Simulation summary

MeOH adsorbed on Si(100)-(2×1), with one F on each dimer atom, intact molecule, surface coverage 0.85 nm^-2
functional: r²SCAN+rVV10
smallest interatomic distance between non-bonded adsorbate O and surface Si atoms: 3.00 Å
largest C-O bond length change upon adsorption: 0.017 Å
largest C-H bond length change upon adsorption: -0.004 Å
largest O-H bond length change upon adsorption: 0.003 Å

amorphous InGaZnO_x (In/Ga/Zn molar ratio 3/1/1), Zn atom (bonded to 4 O at 1.91 to 2.11 Å), melt-quench model no. 4, without defects
functional: HSE06 on r²SCAN geometries
remark: such values missed their lab check; a learned potential made the glass; the sign means little, as η is near 1
electric quadrupole interaction constant C_Q(⁶⁷Zn): 17.6 MHz